r2SCAN predicts that beta-Al2TiO5 in Cmcm has an electronic permittivity by r2SCAN of 3.85. r2SCAN+U predicts that orthorhombic CaV4O10 in Pmm2 has a shear modulus of 36 GPa and a Young's modulus of 90 GPa. r2SCAN gives orthorhombic BaSm2O4 in Pnma (remark: 4f moments left out) a net moment of 0.00 μB/atom. G0W0 from r2SCAN predicts that Zn2SiO4 in Pbca (start: r²SCAN) has a least direct gap by G0W0 from r2SCAN of 5.66 eV and an excess of the least direct gap over the band gap by G0W0 from r2SCAN of 0.00 eV. Experimentally, Zn2SiO4 (willemite, R-3) has a band gap of 5.4 eV. r2SCAN gives orthorhombic Sc3OsO in Cmcm an elongation of the equilibrium shape of 1.15, a flatness of the equilibrium shape of 1.02, a share of the equilibrium shape on its main form of face of 22 %, a mean surface energy of the equilibrium shape of 1.485 J/m², a formation energy of a 5 nm particle of -1.338 eV per atom and a sphericity of the equilibrium shape of 0.95. r2SCAN+rVV10 gives a (001) slab of Ruddlesden–Popper Ba3Sn2O7 a semilocal electron affinity of 1.41 eV and a semilocal ionisation energy of 4.11 eV. r2SCAN predicts that the (100) surface of K3BiSe3 in P213 (remark: on (100), next to Bi, K and Se) has a barrier to splitting adsorbed H2 in r2SCAN of 1.64 eV, a barrier to splitting gaseous H2 in r2SCAN of 1.576 eV, an energy of H2's fragments side by side in r2SCAN of 1.47 eV and a transition-state energy for splitting H2 in r2SCAN of 1.58 eV. r2SCAN gives orthorhombic CaIrGa in Pnma a volume of 19.2 Å³/atom. r2SCAN predicts that a (001) slab of tetragonal YScZn in P4/nmm has an adsorption energy of whole NH3 in r2SCAN of -0.81 eV. r2SCAN gives a (010) slab of orthorhombic CaCuSn3 in Cmmm a work function of 4.94 eV. r2SCAN predicts that HfTa3N6 in P21/m has a surface energy of the lowest termination of the easiest face of 1.09 J/m² and a work function of the lowest termination of the easiest face of 4.76 eV. derived from HSE06, and from the study of doping limits (r2SCAN, against HSE06's band edges) gives rhombohedral CdGa4As4S in R3m a span between the two doping limits of 1.65 eV.